DFT results

LiGaS2 (I-42d), (110) surface, 4.0 Å film by DFT (PBE) -> electron affinity (EA) 3.3 eV
BiSbSeTe2 (R3m, #160) by PBE+D3 (remark: doubtful: the gap is so narrow that the bands may be inverted) -> average electron effective mass 0.10 m₀
GdYPt2Bi2 (R3m), Sr substituting for Y, 1 in 4 by DFT (PBEsol) -> substitution energy 1.1 eV
Pb3SSeTe (11-20) surface (P3m1, #156), 8.6 Å thick film by DFT (PBE) (remark: doubtful: it includes the strain energy of another functional's geometry) -> surface formation energy 0.2 J/m2